With r2SCAN+rVV10, we obtain for the reaction O-Hf(NEtMe)3* → O-Hf(NEtMe)(NMeCHMe)* + HNEtMe (hydrogen transfer between ligands; following O-H* + Hf(NEtMe)4 → O-Hf(NEtMe)3* + HNEtMe; the grafted Hf is bonded to one O and one OH of the surface) on alpha-cristobalite SiO₂ (101) surface, single silanol coverage 4.9 /nm² (1.63 nm² cell) a zero-point vibrational energy correction to the barrier height of -0.13 eV.
Calculations on interstitial carbon in baddeleyite-type HfO₂ (net spin 1 μB at charge -1 and 0 μB at charge -2, in a metastable form at charge -1) with HISS (remark: one charge is never the lowest (negative U); the host also self-traps holes; from an extrapolated curve; such barriers missed their lab check, and real ones can be far lower) yield a classical activation energy for hole capture at charge -2, from the CC diagram of 2.10 eV.
With r2SCAN+rVV10, we obtain for a vacuum-separated Hf₀.₅Zr₀.₅O₂ (001) slab containing 6 cation planes and constructed from the non-centrosymmetric orthorhombic structure (space group Pca2_1) (polar axis c, Hf and Zr in alternate planes, at +3% biaxial strain, bare, faces named by its polarization as cut) (remark: not checked against measurements; the film left that phase as it relaxed, and what it became depends on the search) a mean M–(μ_2-O) bond distance on the face with positive bound charge of 1.97 angstrom, a mean Bader charge of 2-coordinate oxygen at the positively polarised face of -1.21 e, a mean M–(μ_4-O) bond distance on the face with positive bound charge of 2.26 angstrom and a mean Bader charge of 4-coordinate oxygen at the positively polarised face of -1.39 e.
With HSE06 on r2SCAN geometries, we obtain for an O atom (bonded to 1 In and 2 Ga; 2.65 Å from the defect) at interstitial H (charge -1; as H on metal; nearest metals Ga at 1.7 Å, Zn at 1.7 Å, Ga at 3.0 Å, In at 3.3 Å and Ga at 3.4 Å) in amorphous InGaZnO4 (remark: such values missed their lab check; a learned potential made the glass; the structure isn't a minimum in HSE06; usually not the lowest form at this charge) a C_Q(¹⁷O) of 3.76 MHz.